Simulation summary

1. tin dioxide, (100)-oriented film, thickness of about 11 Å, with substitution of the outermost O by S: DFT-PBEsol average nearest-neighbor distance ⟨d_NN⟩ 2.100 Å, z_max − z_min of the atomic positions 11.71 Å, shortest interatomic distance between a substituted site and the remainder of the film 2.430 Å